{"formula": "silicon (Si)", "case": "Au(Si)–Ge(Si) pair, charge 0, spin 3/2, about C3v symmetry, nucleus: Si with 3 Si at 2.35 Å and 1 Ge at 2.38 Å, 3.96 Å from the atom with the most spin, mean of 3 alike", "xc": "DD-PBE0 on HSE06 geometries", "remark": "the ground state is unsure", "Voronoi atomic spin population ρ [electrons]": 0.045}
{"formula": "3C-silicon carbide", "case": "Mn(Si), 3C polytype, charge 0, spin 3/2, about Cs symmetry, nucleus: Si with 4 C at 1.88 to 1.89 Å, 3.08 Å from the atom with the most spin, mean of 2 alike", "xc": "hybrid DFT (HSE06)", "Voronoi atomic spin population ρ [electrons]": 0.007, "PAW-sphere s spin population of the atom [electrons]": 0.003, "Np↑ − Np↓ in the atom's PAW sphere [electrons]": 0.005, "atomic d spin population ρd (PAW sphere) [electrons]": -0.002}
{"formula": "monoclinic hafnia", "case": "N(O)–Nb(Hf) pair, charge +1, spin 1/2, on the O site with 3 Hf at a mean 2.08 Å, about C1 symmetry, nucleus: Hf with 6 O at 2.04 to 2.24 Å and 1 N at 2.17 Å, 2.17 Å from the atom with the most spin", "xc": "hybrid DFT (HSE06)", "remark": "this charge is never the stable one", "Voronoi atomic spin population ρ [electrons]": 0.002, "atomic d spin population ρd (PAW sphere) [electrons]": -0.002}
{"formula": "hexagonal lanthana", "case": "Ge(La)–Si(La) pair, charge +1, spin 1/2, about C1 symmetry, nucleus: La with 7 O at 2.31 to 3.01 Å, 4.88 Å from the atom with the most spin", "xc": "DD-PBE0 on HSE06 geometries", "remark": "this charge is never the stable one", "Voronoi atomic spin population ρ [electrons]": 0.004}
{"formula": "germanium (Ge)", "case": "Ga(Ge)–S(Ge) pair, at the measured lattice, charge 0, spin 1/2, about C3v symmetry, nucleus: Ge with 4 Ge at 2.45 Å, 7.94 Å from the atom with the most spin, mean of 6 alike", "xc": "r2SCAN on HSE06 geometries", "remark": "the cell is far too small for this state; sensitive to the k-mesh", "Voronoi atomic spin population ρ [electrons]": 0.009}
{"formula": "indium phosphide (InP)", "case": "Ga(P), charge -1, spin 1/2, about C1 symmetry, nucleus: Ga with 4 In at 2.52 to 2.68 Å, part of the defect and with the most spin", "xc": "r2SCAN on HSE06 geometries", "Voronoi atomic spin population ρ [electrons]": 0.293}
{"formula": "zinc-blende GaP", "sg": "F-43m", "case": "Te on P's site next to interstitial H, charge +1, spin 1/2, about Cs symmetry, nucleus: P with 4 Ga at 2.36 Å, 2.36 Å from the atom with the most spin", "xc": "hybrid DFT (HSE06)", "remark": "this charge is never the stable one", "Voronoi atomic spin population ρ [electrons]": 0.039, "PAW-sphere s spin population of the atom [electrons]": 0.003, "Np↑ − Np↓ in the atom's PAW sphere [electrons]": 0.016, "atomic d spin population ρd (PAW sphere) [electrons]": 0.002}
{"formula": "zinc blende SiGe", "sg": "F-43m", "case": "B(Ge)–F(i) pair, an ordered alloy, charge -1, spin 1/2, about Cs symmetry, nucleus: Si with 4 Ge at 2.39 to 2.40 Å, 5.51 Å from the atom with the most spin", "xc": "hybrid DFT (HSE06)", "remark": "this charge is never the stable one; probably depends on the cell's size", "Voronoi atomic spin population ρ [electrons]": 0.032, "PAW-sphere s spin population of the atom [electrons]": 0.005, "Np↑ − Np↓ in the atom's PAW sphere [electrons]": 0.011}